{"formula": "L10 PtCo", "sg": "P4/mmm", "case": "point defect Ir_Pt, 12.5% Ir", "xc": "PBEsol+DMFT", "long-time d-shell moment in the paramagnet (maximum over sites) [μ_B]": 1.061, "largest equal-time local magnetic moment of any d shell [μ_B]": 1.735}
{"formula": "cubic CuPd2Mg(110) surface", "sg": "Fm-3m", "case": "6.4 Å film", "xc": "MACE-MPA-0 (machine-learned potential)", "surface energy σ [J/m^2]": 1.18}
{"formula": "cubic RuCa2H6", "sg": "Fm-3m", "xc": "r2SCAN+D3(BJ)-ATM", "formation energy [eV atom⁻¹]": -0.74}
{"formula": "hexagonal ZnAgHf(10-10) surface", "sg": "P-62m", "case": "13.4 Å film", "xc": "HSE06 hybrid DFT", "N(E) within ~0.2 eV of EF [states/eV per atom]": 0.624}
{"formula": "tetragonal ZnAg5Sb", "sg": "P4/mmm", "case": "point defect In_Zn, 25% In", "xc": "MGGAC", "remark": "doubtful", "N(E) within ~0.4 eV of EF [states/eV per atom]": 0.320}
{"formula": "Pb2CdS3", "sg": "Immm", "case": "(001) surface, 6.1 Å film", "xc": "LAK", "ionization potential (IP) [eV]": 4.37}
{"formula": "tetragonal Ag4Sc(110) surface", "sg": "I4/m", "case": "9.2 Å film", "xc": "AM05", "work function φ [eV]": 3.94}
{"formula": "AgBSe2", "sg": "P-1", "case": "sheet, 1 layer", "xc": "PBEsol+D3(BJ)", "electron affinity [eV]": 4.03}
{"formula": "monoclinic Ga4SeSTe4", "sg": "Cm", "xc": "GLLB-SC", "remark": "doubtful", "effective mass of electrons [m0]": 0.17}
{"formula": "monoclinic CsH4AlO2F4", "sg": "C2/c", "case": "point defect H_i (q = 0), 24-atom cell, from the pure elements", "xc": "DFT-LDA", "remark": "doubtful: it includes the strain energy of another functional's geometry", "formation energy E_f [eV]": 2.57}
{"formula": "trigonal ULi2Br6", "sg": "P-31c", "case": "sheet, 1 layer", "xc": "rVV10", "remark": "not the ground state", "ionization potential (IP) [eV]": 5.66}
{"formula": "ZrMoO4", "sg": "I41/amd", "case": "(110) surface, 3.5 Å film", "xc": "DFT (PBEsol)", "remark": "doubtful", "work function φ [eV]": 3.50}
{"formula": "Y2Ir3Zn", "sg": "R-3m", "case": "neutral O interstitial, 24-atom cell", "xc": "PBEsol+U", "N(E) within ~0.4 eV of EF [states/eV per atom]": 0.667}
{"formula": "tetragonal Cu2BeI4(101) surface", "sg": "I-42m", "case": "5.3 Å film", "xc": "r2SCAN+D4", "ionization potential (IP) [eV]": 5.44}
{"formula": "monoclinic BiIn2Au6Sb3", "sg": "Pm", "xc": "PET-OMat-S (machine-learned potential)", "formation energy [eV atom⁻¹]": -0.12}
{"formula": "α′-InAg3", "case": "point defect Li_In, 1 in 8", "xc": "HSE06 hybrid DFT", "N(E) within ~0.4 eV of EF [states/eV per atom]": 0.248}
{"formula": "rhombohedral Hg2NaKBr6(11-20) surface", "sg": "R-3", "case": "3.6 Å film", "xc": "DFT (PBEsol)", "electron affinity [eV]": 3.60}
{"formula": "tetragonal SnPb4SSe4(110) surface", "sg": "I4/m", "case": "13.5 Å film", "xc": "LAK", "ionization potential (IP) [eV]": 4.48}
{"formula": "cubic AlCuIrTi(110) surface", "sg": "F-43m", "case": "10.7 Å film", "xc": "vdW-DF-cx", "remark": "doubtful: it includes the strain energy of another functional's geometry", "surface energy σ [J/m^2]": 2.27}
{"formula": "tetragonal InPtRhSc(100) surface", "sg": "I-4m2", "case": "8.5 Å film", "xc": "HSE12s", "work function φ [eV]": 3.96}
{"formula": "rhombohedral SnAu2Sb(11-20) surface", "sg": "R-3m", "case": "14.2 Å film", "xc": "DFT-LDA", "work function φ [eV]": 4.72}
{"formula": "trigonal ZnPt2Ge2(10-10) surface", "sg": "P-3m1", "case": "11.2 Å film", "xc": "DFT (PBEsol)", "calculated band gap [eV]": 0.00}
{"formula": "monoclinic PtPd8CuFe", "sg": "Cm", "xc": "AM05", "remark": "doubtful: it includes the strain energy of another functional's geometry", "enthalpy of mixing ΔH_mix from the C2/m end members Fe2Pd8Pt and Cu2Pd8Pt [meV/atom]": -5.975}
{"formula": "orthorhombic GaNi2Co5", "sg": "Amm2", "case": "point defect Pb_Ga, 1 in 4", "xc": "DFT (PBEsol)", "remark": "doubtful", "total spin magnetic moment of the cell [μ_B]": 33.59}
{"formula": "Dion–Jacobson phase Nb3Sr2CsO10", "case": "point defect Mo_Nb (6-fold site), 1 in 6", "xc": "DFT (PBEsol)", "substitutional energy [eV]": 2.40}
{"formula": "orthorhombic NaK2I3(100) surface", "sg": "Immm", "case": "7.2 Å film", "xc": "DFT (PBEsol)", "calculated direct gap Eg,dir [eV]": 3.119}
{"formula": "hexagonal ZnSc3O", "sg": "P63/m", "case": "point defect C_i (q = 0), 30-atom cell, from the pure elements", "xc": "MACE-MPA-0 (machine-learned potential)", "formation energy E_f [eV]": -0.08}
{"formula": "tetragonal NbSmNaKO5", "sg": "P4/nmm", "case": "point defect V_K (q = 0), 36-atom cell", "xc": "DFT (PBEsol)", "total spin magnetic moment of the cell [μ_B]": 19, "maximum atom-resolved spin moment [μ_B]": 4.886}
{"formula": "Ga5P3Sb2", "sg": "Imm2", "xc": "PET-OMat-S (machine-learned potential)", "Debye temperature from elastic wave velocities [K]": 325.5}
{"formula": "hexagonal AuSrAs", "sg": "P63/mmc", "case": "point defect Se_As, 1 in 8", "xc": "HSE06 hybrid DFT", "remark": "doubtful: it includes the strain energy of another functional's geometry", "substitutional energy [eV]": -0.03}
{"formula": "monoclinic Ti2ZrO6", "sg": "C2", "case": "point defect V_O (q = 0) (site 2 of 3), 36-atom cell, from the pure elements", "xc": "DFT (PBEsol)", "formation energy E_f [eV]": 6.00}
{"formula": "tetragonal SnIn3(100) surface", "sg": "I4/mmm", "case": "7.0 Å film", "xc": "HSE06 hybrid DFT", "calculated band gap [eV]": 0.00}